{"formula": "K2UTcO6", "sg": "R-3m", "xc": "r2SCAN", "calculated min. direct gap [eV]": 0.72}
{"formula": "BCl3", "sg": "P63/m", "xc": "HSE06", "calculated min. direct gap [eV]": 6.35}
{"formula": "Si3B4O12", "sg": "P1", "xc": "PBE", "calculated min. direct gap [eV]": 6.34}
{"formula": "TlScO2", "sg": "R-3m", "xc": "HSE06", "calculated min. direct gap [eV]": 1.75}
{"formula": "MnV(PO4)2F2", "sg": "P-1", "xc": "r²SCAN+U", "calculated min. direct gap [eV]": 1.52}
{"formula": "K2AgSb", "sg": "Cmcm", "xc": "HSEsol", "calculated min. direct gap [eV]": 1.88, "calculated E_gap with SO coupling [eV]": 1.59, "D_calc [g/cm³]": 3.81, "energy above the convex hull of competing phases [meV per atom]": -30}
{"formula": "chalcopyrite Ga0.5Al0.5As", "xc": "r²SCANh", "calculated min. direct gap [eV]": 2.22, "D_calc [g/cm³]": 4.51, "energy above the convex hull of competing phases [meV per atom]": 5}
{"formula": "CsTlSnSe3", "sg": "Cmc21", "xc": "HSE06", "calculated min. direct gap [eV]": 0.89}
{"formula": "Ba2MgWN4", "sg": "I-4", "xc": "HSE06", "calculated min. direct gap [eV]": 3.24, "D_calc [g/cm³]": 6.39}
{"formula": "ordered KBr0.5Cl0.5", "sg": "Fd-3m", "xc": "HSEsol", "calculated min. direct gap [eV]": 5.75, "D_calc [g/cm³]": 2.46, "energy above the convex hull of competing phases [meV per atom]": 3}
{"formula": "RbSbSiS4", "sg": "P21", "xc": "PBE", "calculated min. direct gap [eV]": 2.28}
{"formula": "Li2MnCl4", "sg": "Fd-3m", "xc": "r²SCAN+U", "calculated min. direct gap [eV]": 4.93}
{"formula": "Cs3TaSnP4", "sg": "Cmm2", "xc": "HSE06", "calculated min. direct gap [eV]": 1.61}
{"formula": "Rb2TlPdCl5", "sg": "Cmcm", "xc": "r2SCAN", "calculated min. direct gap [eV]": 0.64}
{"formula": "Li4H(NH2)3", "sg": "P1", "xc": "HSE06", "calculated min. direct gap [eV]": 5.69, "D_calc [g/cm³]": 1.08, "energy above the convex hull of competing phases [meV per atom]": 14}
{"formula": "LiTiMnH6", "sg": "F-43m", "xc": "HSE06", "calculated min. direct gap [eV]": 2.52}
{"formula": "Ca3Lu2C7", "sg": "I4/mmm", "xc": "HSE06", "calculated min. direct gap [eV]": 0.17}
{"formula": "monoclinic Li3InCl6", "sg": "C2/m", "xc": "HSE06", "calculated min. direct gap [eV]": 4.90}
{"formula": "La2MnAlO6", "sg": "C2/m", "xc": "r²SCAN+U", "calculated min. direct gap [eV]": 1.90}
{"formula": "matlockite-type SrBrF", "sg": "P4/nmm", "xc": "r²SCAN+rVV10", "calculated min. direct gap [eV]": 5.75}
{"formula": "PbPtBr6", "sg": "R-3", "xc": "HSE06", "calculated min. direct gap [eV]": 2.32}
{"formula": "CaLa2TiO6", "sg": "P21/c", "xc": "HSE06", "calculated min. direct gap [eV]": 5.03}
{"formula": "Ba3Pt3F16", "sg": "P-1", "xc": "HSE06", "calculated min. direct gap [eV]": 3.03}
{"formula": "BaNiSi2O6", "sg": "I4/mmm", "xc": "HSE06", "calculated min. direct gap [eV]": 3.95}